Computed values

Formula; Symmetry; Case; Method; Remark; Principal ¹⁷O hyperfine value (smallest in size) [MHz]; Principal ¹⁷O hyperfine value (middle in size) [MHz]; Principal ¹⁷O hyperfine value (largest in size) [MHz]; Core-polarization part of the isotropic ¹⁷O hyperfine coupling [MHz]
ordered Hf0.5Zr0.5O2; Pc, #7; Al(Hf)-V(O) associate, polar orthorhombic phase, Hf and Zr in alternate (001) planes, charge 0, spin 1/2, on the O site with 2 Hf and 2 Zr at a mean 2.19 Å, about C1 symmetry, nucleus: O with 2 Zr at 2.04 to 2.12 Å and 1 Hf at 2.14 Å, 5.13 Å from the atom with the most spin; DFT-HSE06; -; -7.65; -7.70; -12.9; 1.10
low quartz (SiO2); -; Al(Si)-C(Si) associate, charge 0, spin 1/2, about C1 symmetry, nucleus: O with 1 Si at 1.66 Å, with the most spin; DFT-HSE06; -; 95.2; 96.8; -309; 113
baddeleyite-type HfO2; -; Fe(Hf) center, charge 0, spin 2, about C1 symmetry, nucleus: O with 1 Fe at 2.03 Å and 3 Hf at 2.18 to 2.30 Å, 2.03 Å from the atom with the most spin; DFT-HSE06; the ground state is unsure; 0.46; -4.84; -6.14; -1.23
alpha-Al2O3; R-3c, #167; N(O)-V(O) associate, charge 0, spin 1/2, about C1 symmetry, nucleus: O with 4 Al at 1.85 to 1.98 Å, 1.85 Å from the atom with the most spin; DFT-HSE06; -; -12.1; -12.2; -21.6; 2.17
argutite (GeO2); -; N(O)-V(O) associate, charge +2, spin 1/2, about C2v symmetry, nucleus: O with 3 Ge at 1.87 to 1.90 Å, 5.15 Å from the atom with the most spin, mean of 4 alike; DFT-HSE06; -; -0.14; -0.18; -1.30; 0.24
InGaZnO4; P2/m, #10; Co(Ga) center, Ga and Zn ordered in rows, charge 0, spin 2, about Cs symmetry, nucleus: O with 1 Ga at 1.88 Å, 2 Zn at 1.97 Å and 1 Co at 2.16 Å, 2.16 Å from the atom with the most spin; DFT-HSE06; -; -5.40; -5.69; -17.3; 2.75
m-ZrO2; -; V(Zr) center, charge -1, spin 1/2, about C1 symmetry, nucleus: O with 3 Zr at 2.06 to 2.11 Å, 2.89 Å from the atom with the most spin; DFT-HSE06; the state is in doubt; -1.02; -1.05; -8.13; 1.74
ZnO; -; Li(Zn)-V(Zn) associate, charge -2, spin 1/2, about C1 symmetry, nucleus: O with 3 Zn at 1.93 to 1.94 Å and 1 Li at 1.96 Å, 2.95 Å from the atom with the most spin; DFT-HSE06; -; -1.71; -1.86; -15.7; 3.70
anatase TiO2; I41/amd; Mg on Ti's site, charge -1, spin 1/2, about C2v symmetry, nucleus: O with 2 Ti at 2.07 Å and 1 Mg at 2.18 Å, with the most spin; DFT-HSE06; this charge is never the stable one; 80.6; 82.5; -310; 112
sinoite (Si2N2O); -; V(N)-V(Si) associate, charge +1, spin 1, about C1 symmetry, nucleus: O with 2 Si at 1.62 to 1.63 Å, 2.62 Å from the atom with the most spin; DFT-HSE06; -; 0.32; 0.40; -11.0; 3.01
cubic In2O3; -; N(O)-Si(In) associate, charge +1, spin 1/2, on the In site with 6 O at a mean 2.19 Å, about C1 symmetry, nucleus: O with 4 In at 2.16 to 2.18 Å, 2.77 Å from the atom with the most spin; DFT-HSE06; this charge is never the stable one; -4.02; -4.57; -18.0; 3.37
beta-Ga2O3; -; V(Ga) center, charge +1, spin 1, on the Ga site with 4 O at a mean 1.84 Å, about C1 symmetry, nucleus: O with 2 Ga at 1.97 to 1.99 Å, with the most spin; DFT-HSE06; "a lower, rearranged state exists; the state is in doubt"; 44.3; 45.5; -159; 58.2
MgO; -; V(O)-V(O) associate, charge +1, spin 1/2, about D2h symmetry, nucleus: O with 6 Mg at 2.09 to 2.12 Å, 3.7 Å from the atom with the most spin, mean of 4 alike; DFT-HSE06; -; 4.77; 9.33; 11.4; 0.64
zircon-type HfSiO4; -; V(O) center, charge -1, spin 1/2, about Cs symmetry, nucleus: O with 1 Si at 1.63 Å and 2 Hf at 2.11 to 2.22 Å, 2.22 Å from the atom with the most spin; DFT-HSE06; this charge is never the stable one; -8.46; -8.48; -15.7; -0.01